Calculated properties

* Ru [Fm-3m], under negative hydrostatic pressure: DFT-PBEsol hydrostatic tensile stress (at 0.8% mean linear strain) 7.69 GPa, hydrostatic tensile stress (at 2% mean linear strain) 17.5 GPa